DFT results

PBEsol run on Pd2Si (palladium silicide) (space group P-62m), random distribution of interstitial oxygen, 12.2 defects per 100 lattice sites (remark: from only two cells; the lattice partly rebuilt itself on relaxing; a cell changed shape, which a film might not allow) finished: typical O–O nearest-neighbor distance = 3.06 angstrom, typical dNN(O→Si) = 1.72 angstrom, typical dNN(O→Pd) = 2.26 angstrom, typical Si–Si nearest-neighbor distance = 3.14 angstrom, typical dNN(Si→Pd) = 2.37 angstrom, typical Pd–Pd nearest-neighbor distance = 2.74 angstrom
DD-PBE0 on HSE06 geometries run on ordered Hf0.5Zr0.5O2 (space group Pc), Si at the Hf position (Si(Hf)), polar orthorhombic phase, Hf and Zr in alternate (001) planes, charge +1, spin 1/2, about C1 symmetry, nucleus: O with 1 Hf at 2.04 Å, 1 Zr at 2.14 Å and 1 O at 2.31 Å, with the most spin finished: ¹⁷O Fermi contact term = -39.0 MHz, ¹⁷O anisotropic HFCC A_aniso (A∥ = A_iso + 2A_aniso) = -108 MHz, ¹⁷O CQ = -11.7 MHz, net spin within the atom's Voronoi cell = 0.701 electrons